{"formula": "BiSbSeS2", "sg": "R3m", "xc": "PBE+D3(BJ)", "ρ [g/cm^3]": 6.197, "average nearest-neighbor distance ⟨dNN⟩ [Å]": 2.790, "cell length a [Å]": 3.996, "c-axis length [Å]": 27.54, "average distance from S to its 3 nearest neighbors [Å]": 2.821, "average distance from Se to its 3 nearest neighbors [Å]": 2.786}
{"formula": "WMoSe2Te2", "sg": "Cm", "case": "sheet, 1-layer", "xc": "HSE06@PBE", "theoretical bandgap energy [eV]": 1.8}
{"formula": "ZrTiN", "sg": "Cmmm", "case": "O substituting for N (next to 4 Ti and 2 Zr), 1 in 8", "xc": "DFT (PBE)", "density of states within about 0.4 eV of the Fermi energy [states/eV per atom]": 0.564}
{"formula": "Zr2NbC2N", "sg": "P-3m1", "xc": "PET-OMAD-S (machine-learned potential)", "ΔEf [eV per atom]": -1.2}